Simulation summary

Compound	Space group	System	experiment	Theory	Remark	Result
PbSbS2Br	C2/m	-	-	SevenNet-l3i5 (machine-learned potential)	-	ΔHf -0.52 eV per atom
InBSb2	P-4m2	-	-	revPBE	doubtful: it includes the strain energy of another functional's geometry	ΔHf 0.36 eV per atom
In8PAs6Sb	Pmm2	-	-	PET-OMAD-S (machine-learned potential)	-	compression modulus 52 GPa
Bi6TeSe5	P3m1	-	-	PET-OMat-S+D3(BJ) (machine-learned potential)	-	Voigt–Reuss–Hill shear modulus 17.25 GPa; E_Hill 45.03 GPa; elastic stiffness coefficient c11 63.82 GPa; elastic stiffness coefficient c12 20.93 GPa; elastic stiffness coefficient c13 31.75 GPa; elastic stiffness coefficient c33 49.97 GPa
Ge2SiN4	P21/m	+2% [100] uniaxial strain	-	DFT-PBEsol	-	longest Si–neighbour distance in the first coordination sphere 1.773 angstrom; average transverse strain -0.592 %
W4Se3Te5	Pm	+1% biaxial strain in the (001) plane	-	optB88-vdW	-	V/N 25.6 A^3/atom
Cu-Ni compound CuNi	P-6m2	-	-	DFT-r2SCAN	-	V/N 10.9 A^3/atom
w-boron nitride	P63mc	+3% strain along the [0001] axis, no transverse cell relaxation	unstrained BN (zincblende, F-43m): electronic permittivity = 4.5	DFT-PBEsol	-	lowest zone-center optical phonon frequency (negative if imaginary) 463.3 cm-1; mean high-frequency relative permittivity 4.701
hafnium zirconate	P4/mmm	-	-	DFT-HSE06	-	calculated band gap Eg 5.00 eV
strontium titanium trioxide	P4mm	pressurized to 6 GPa	SrTiO3 (Pm-3m) at ambient pressure: electronic permittivity = 6.1 (refractive index squared), refractive index = 2.409 (single crystal, at 589 nm); SrTiO3 (phase not stated) at ambient pressure: size of the birefringence = 0.001 (single crystal, 99% 18O-substituted, ferroelectric, approximate low-temperature maximum, zero field, rotating analyzer)	DFT-PBE	-	mean high-frequency relative permittivity 6.163; n_avg (long-wavelength limit, mean over directions) 2.482; birefringence n∥ − n⊥ relative to the optic axis 0.000
Sr2RuSnO6 (strontium ruthenium tin oxide)	I4/m	-	-	DFT-PBEsol	not the ground state	mean density of states in a window of roughly ±0.2 eV centred on EF 0.440 states/eV per atom; spin polarisation of the electronic states near the Fermi level -99.39 %; largest atomic spin magnetic moment 1.071 μB
Pb3HfTi2O9	P4mm	-	-	DFT-PBEsol	-	calculated smallest direct gap 1.929 eV
GaInSeTe	-	two-dimensional crystal, under an in-plane biaxial strain of +1.2%	-	DFT-PBE	-	orientationally averaged effective hole mass (harmonic average) 0.205 m_e
Co3Hf3Ge2Si	P-6	in the unit cell of Ti3Co3Ge2Si	-	DFT (LDA)	-	mean density of states in a window of roughly ±0.2 eV centred on EF 0.602 states/eV per atom
GaAl3O6 (gallium aluminum oxide)	R3	(0001) biaxial strain, ε = -0.75%	-	DFT (LDA)	-	strain-induced change in total energy 1.710 meV atom⁻¹; average in-plane stress (tensile positive) -4.367 GPa
VInAs2I2	Cm	-	-	PBE+D3(BJ)	doubtful	mean density of states in a window of roughly ±0.2 eV centred on EF 0.315 states/eV per atom; spin polarisation of the electronic states near the Fermi level 12.34 %
CsCl-type AuLu	-	(001) biaxial strain, ε = +3%	-	DFT-r2SCAN	doubtful	strain-induced change in total energy 12.46 meV atom⁻¹
In2PAs	P3m1	-	-	DFT-r2SCAN	-	V/N 27.0 A^3/atom
NbSi4C3Ge2	P3m1	-	-	rVV10	-	V/N 14.7 A^3/atom
CPb3	P-4m2	-	-	DFT-PBE	-	ΔHf 0.83 eV per atom
Zr2Ba2Ge3O12	R-3	-	-	PET-OMat-S (machine-learned potential)	-	compression modulus 106 GPa
MoWS2Se2	P3m1	(0001) plane strained biaxially by -4.5%, remaining dimensions unchanged	-	DFT (LDA)	-	strain-induced change in total energy 72.13 meV atom⁻¹; average in-plane stress (tensile positive) -15.67 GPa
RbNaSe (rubidium sodium selenide)	F-43m	-	-	DFT-PBE	-	calculated smallest direct gap 1.959 eV
NaLaSn2O6 (sodium lanthanum tin oxide)	Fm-3m	pressurized to 10 GPa	-	PBEsol+D3(BJ)	-	calculated band gap Eg 2.25 eV